Computed values

Formula & Symmetry & System & experiment & Theory & Result \\
\hline
ZnRu$_2$Ti$_3$ & P4/mmm & - & - & PET-OMAD-S (machine-learned potential) & lowest zone-center optical phonon frequency (negative if imaginary) 106.6 1/cm \\
Nb$_2$O$_5$ (niobium pentoxide) & C2/m & +1.6% uniaxial deformation along [100] & unstrained Nb2O5 (B, C2/c): refractive index 2.64 (at 632.8 nm) & r2SCAN & lowest zone-center optical phonon frequency (negative if imaginary) 86.00 1/cm; average electronic part of the relative permittivity 3.942; directionally averaged long-wavelength refractive index 1.986 \\
Cd3Zn3SeTe5 & P3m1 & at 0.5 GPa & - & Stillinger-Weber (force field) & lowest zone-center optical phonon frequency (negative if imaginary) 27.27 1/cm \\
Al$_6$Pt & C2/m & - & - & HSE06 & lowest zone-center optical phonon frequency (negative if imaginary) 72.68 1/cm \\
SnInLaY & F-43m & cell parameters taken from CaLaInSn & - & PBEsol & lowest zone-center optical phonon frequency (negative if imaginary) 99.72 1/cm \\
Al$_2$SrBa$_2$As$_4$ & C2/m & - & - & PET-OMAD-S (machine-learned potential) & lowest zone-center optical phonon frequency (negative if imaginary) 56.59 1/cm; direction-averaged lattice contribution to the thermal conductivity at 300 K 1.995 W/mK; mean phonon thermal conductivity κ$_{ph}$ at 300 K, excluding phonon-isotope scattering 2.000 W/mK \\
ZnLa$_2$O$_2$ & I4/mmm & - & - & SevenNet-l3i5 (machine-learned potential) & lowest zone-center optical phonon frequency (negative if imaginary) -48.11 1/cm \\
Ge$_2$Sn$_2$S$_3$Se & R3m & - & - & PBEsol & lowest zone-center optical phonon frequency (negative if imaginary) 33.51 1/cm \\
SnBa$_2$S$_4$ & Ama2 & - & - & PBEsol & lowest zone-center optical phonon frequency (negative if imaginary) 39.02 1/cm; average electronic part of the relative permittivity 5.370; directionally averaged long-wavelength refractive index 2.317 \\
Au$_2$RuCo & I-4m2 & - & - & r2SCAN & lowest zone-center optical phonon frequency (negative if imaginary) 113.8 1/cm \\
Zn$_3$CdS$_3$Te & P3m1 & ε = +1.5% along [1-100], all other strain components zero & - & PET-MAD-S 1.6 (machine-learned potential) & lowest zone-center optical phonon frequency (negative if imaginary) 41.35 1/cm \\
Ba$_5$Sb$_2$OTe & P4/mmm & - & - & r2SCAN & lowest zone-center optical phonon frequency (negative if imaginary) -32.15 1/cm \\
Cs2NaInI4 & P2/m & - & - & r2SCAN & lowest zone-center optical phonon frequency (negative if imaginary) 18.91 1/cm; average electronic part of the relative permittivity 3.395; directionally averaged long-wavelength refractive index 1.843 \\
Pb$_2$ZrBaO$_6$ & P4mm & - & - & PBEsol0 & lowest zone-center optical phonon frequency (negative if imaginary) -102.5 1/cm \\
Ge$_3$O$_4$ & P2$_1$/c & +1.5% uniaxial deformation along [001] & - & rVV10 & lowest zone-center optical phonon frequency (negative if imaginary) 95.66 1/cm \\
In3Al2Sb2As3 & R3m & -2% uniaxial strain along [1-100] & - & r2SCAN & lowest zone-center optical phonon frequency (negative if imaginary) 29.84 1/cm \\